compound  space group  method  remark  heat of formation [eV/atom]
Y3AuAl3Si2  P-62m  mBEEF  doubtful: it includes the strain energy of another functional's geometry  -0.78